At the r2SCAN on HSE06 geometries level, an Ir-for-Ga substitution (Ir(Ga)) in gallium nitride (GaN) (charge 0, spin 1, about Cs symmetry, nucleus: Ga with 4 N at 1.93 to 1.96 Å, 3.2 Å from the atom with the most spin) (remark: the isotropic part lacks core polarization; in a test radical the isotropic part was over 25% off the all-electron value) shows a gallium-69 contact hyperfine constant of -12.9 MHz and an anisotropic part (A∥ − a_iso)/2 of the ⁶⁹Ga hyperfine interaction of 0.72 MHz.